DFT results

r²SCAN+rVV10 gives the etch step (*O)2SiF(OH) + HF(g) + H2O(g) → (*O)SiF2(OH) + *OH + H2O(g) (HF breaking the Si-O back bond, with H2O as the proton's relay) on silanol-terminated alpha-quartz SiO2 (0001) surface, 9.7 OH nm⁻², all geminal (surface unit cell of 1.44 nm²) (remark: the saddle covers only a later part of the step) a lower bound on the imaginary frequency of the transition state of 90 1/cm.